First-principles data

Calculations on atomic H adsorbed on Ru(0001) precovered with 7.5 H per nm² (1.59 nm² cell) with r2SCAN+rVV10//rev-vdW-DF2 (remark: the same calculation in rev-vdW-DF2 missed its lab check on clean surfaces) yield an E_f [reference species: H2(g)] of -0.66 eV.
Calculations on tmm adsorbed on Mo(111) (tmm: trimethylenemethane) with rev-vdW-DF2 (remark: this method missed its lab check) yield an E_form using CH4 gas and H2 gas as references of 2.23 eV.
Calculations on chlorine interstitial (Cl_i) in amorphous InGaZnO4 (site where it sits as a chloride ion in charge state -1, Cl bonded to Zn at 2.35 Å and In at 2.49 Å, EF at the CBM, relative to ½Cl2) with HSE06 (relaxed in HSE06) (remark: a learned potential made the glass; not checked against measurements; one site in one model) yield an E^f (q = -1) of -1.03 eV.